Computed values

When Cu3 S1 Se2 (space group Cc) is calculated with r²SCAN, the computed E_gap is 0.00 eV.
When Cs3 K1 Np2 Se6 (space group C2/m) is calculated with HSE, the computed E_gap is 1.76 eV.
When Mo2 Os1 Ti8 (space group C2/m) is calculated with r²SCAN, the computed E_gap is 0.00 eV.
We ran HSE on S3 Sc2 (space group R-3c) and found that its computed E_gap is 2.59 eV. In experiments on S3 Sc2 (Fddd), the band gap is 2.8 eV.
When Fr2GaCl5 (space group I4mm) is calculated with r²SCAN+rVV10, the computed E_gap is 3.96 eV.
When Li2 Mn3 O8 Rh1 (space group C2/m) is calculated with HSE, the computed E_gap is 1.71 eV.
We ran HSE on Mn1 O6 Ti1 V2 (space group P1) and found that its computed E_gap is 2.28 eV.
We ran r²SCAN on ErH3 (space group P-3c1) (remark: 4f levels left out) and found that its computed E_gap is 0.00 eV.
When ZrTiNb4 (space group P2/m) is calculated with r²SCAN, the computed E_gap is 0.00 eV.
When Ca2 Mn2 N1 P2 (space group C2/m) is calculated with HSE, the computed E_gap is 0.00 eV.
When Mn1 Zr3 (space group Immm) is calculated with r²SCAN, the computed E_gap is 0.00 eV.
We ran r²SCAN+rVV10 on Cl5 In2 Mg1 Na1 (space group Cmc21) and found that its computed E_gap is 2.42 eV.
When B3 Cs3 Se10 (space group P-1) is calculated with HSE, the computed E_gap is 2.74 eV.
We ran HSE on Cs1 Lu1 S2 (space group R-3m) and found that its computed E_gap is 2.96 eV.
We ran HSE on CoBPO4(OH)2 (space group P3121) and found that its computed E_gap is 5.07 eV.
We ran HSE on Bi1 O6 Ru1 Ti1 (space group P312) and found that its computed E_gap is 1.43 eV.